Simulation summary

| formula | symmetry | system | method | remark | result | lab value |
|---|---|---|---|---|---|---|
| tetragonal La₂ScZn | P4mm | (110) face, 10.0 Å thick layer | N12-SX | - | work function φ 2.75 eV | - |
| MoPt2-type WPt₂ | - | Bi_W center, sublattice concentration 1/9 | r2SCAN+rVV10 | - | electronic density of states near the Fermi level (within about 0.4 eV) 0.500 states/eV per atom | - |
| monoclinic Tl₂HgBr₄ | C2/m | - | PBEsol | - | atomic volume 32.9 Å³ per atom | - |
| hexagonal TaW₃S₂Se₆ | P-6m2 | Sb_Se center (site 1 of 3), sublattice concentration 1/18 | r2SCAN+D3(BJ) | - | lattice constant a 3.277 angstrom; cell parameter along the c axis 26.20 angstrom; average distance from the dopant site to its 3 nearest neighbors 2.908 angstrom; change in cell volume per atom 0.327 % | - |
| trigonal InGa₂AlSe₄ | P3m1 | Zn_Al center (next to 1 In and 3 Se), sublattice concentration 1/6 | r2SCAN+rVV10 | doubtful | total spin moment per cell 0.125 μB; max. atomic spin moment m_s 0.014 μB | - |
| cubic Pd₂P | Fm-3m | (111) face, 9.8 Å thick layer | PBEsol | - | work function φ 4.41 eV | - |
| BaB6 | Pm-3m | Sr substituting for Ba, 1 in 4 | rev-vdW-DF2 | - | calculated energy separation between the highest filled and lowest empty states 0.000 eV | - |
| monoclinic Pd₅Sn | C2/m | (110) face, 10.8 Å thick layer | r2SCAN | - | mean distance to the closest neighbouring atom 2.723 angstrom; film thickness measured between the outermost atomic centers 9.478 angstrom; shortest interatomic contact 2.670 angstrom | - |
| orthorhombic Rb₂Co₂NiS₄ | Fmmm | Ni_Co⁰ center, 36 atoms per supercell, pure elements as reference | PBEsol | - | formation energy E_f -0.15 eV | - |
| tetragonal PdPtCo₂Ge₂ | P4mm | Co_Pd⁰ center, 24 atoms per supercell, pure elements as reference | PET-OMat-S (machine-learned potential) | - | formation energy E_f 1.05 eV | - |
| Sr2MgPd4Sb3 | P-4m2 | neutral Pd vacancy (site 1 of 3), 30-atom cell | r2SCAN+SOC | - | electronic density of states near the Fermi level (within about 0.4 eV) 0.421 states/eV per atom | - |
| orthorhombic TeAsCl | Cmc2₁ | - | DD-r2SCANH | - | calculated electronic band gap 1.85 eV | - |
| trigonal ordered GaP₀.₆₂₅As₀.₃₇₅ | P3m1 | - | r2SCAN+D3(BJ) | - | calculated widest band gap in the vicinity of the Fermi level 1.310 eV; calculated energy separation between the highest filled and lowest empty states 1.310 eV | - |
| orthorhombic LaCN₂F | Cmcm | (100) face, 5.8 Å thick layer | HSE06 | - | calculated electronic band gap 4.19 eV | - |
| SbSI | C2/m | - | HSE06+D3(BJ) | - | calculated widest band gap in the vicinity of the Fermi level 1.974 eV; calculated energy separation between the highest filled and lowest empty states 1.974 eV | SbSI (phase not stated): optical gap = 1.92 eV (optical absorption) |
| tetragonal Zr₂RuGe₂ | P4/mbm | (100) face, 9.7 Å thick layer | HSE06 | - | work function φ 4.00 eV | - |
| triclinic copper germanium telluride | P1 | V_Ge⁰ center (site 1 of 4), supercell size: 24 atoms | r2SCAN | - | electronic density of states near the Fermi level (within about 0.4 eV) 0.455 states/eV per atom | - |
| ZrAuAl2 | P4/mmm | Hg substituting for Al, 1 in 16 | PBEsol | doubtful | substitution energy 0.82 eV | - |
| B2 PdAl | Pm-3m | Sn substituting for Pd, 3.12% Sn | HSE06 | - | electronic density of states near the Fermi level (within about 0.4 eV) 0.249 states/eV per atom | - |
| IrAuSn₄ | - | (101) surface slab, approximately 11 Å thick, {111} in cubic notation, with indium replacing the outermost tin | LDA | - | electronic density of states near the Fermi level (within about 0.2 eV) 0.505 states/eV per atom | - |
| IrBiTe | P213 | - | r2SCAN | - | calculated lowest direct band-gap energy E_dir 1.024 eV | - |
| hexagonal NpIrSn | P-62m | - | HSE06 | - | electronic density of states near the Fermi level (within about 0.4 eV) 0.370 states/eV per atom; spin polarisation of the electronic states near the Fermi level 56.98 %; max. atomic spin moment m_s 3.121 μB | - |
| NiAs-type AuSn | - | As_Au center, sublattice concentration 1/16 | HSE06 | - | electronic density of states near the Fermi level (within about 0.4 eV) 0.329 states/eV per atom | - |
| trigonal CoSi₄ | P3₁21 | Ni_Co center, sublattice concentration 1/6 | r2SCAN | - | electronic density of states near the Fermi level (within about 0.4 eV) 0.217 states/eV per atom | - |